At the LAK level, In5PAs4 [Imm2] shows an electron effective mass of 0.05 m_0.

According to r2SCAN+D3(BJ), C2F3N [P21/c] (at 1.5 GPa) (remark: doubtful) has an electron effective mass of 2.94 m_0.

At the r2SCAN+D3(BJ)-ATM level, C6H3F3 [C2/c] (at 3 GPa) shows an electron effective mass of 2.78 m_0.

At the LDA level, PbGeIn2F10 [C2] shows an electron effective mass of 0.61 m_0.

At the rev-vdW-DF2 level, HfS2Br2 [C2/m] shows an electron effective mass of 1.23 m_0.

According to PBEsol, InAlHgS2Te2 [C2] (remark: doubtful) has an electron effective mass of 0.14 m_0.

According to r2SCAN, GdOH [R-3m] has an electron effective mass of 0.71 m_0.

According to r2SCAN+D3(BJ), Sn2HfS4Se2 [P-3m1] has an electron effective mass of 0.45 m_0.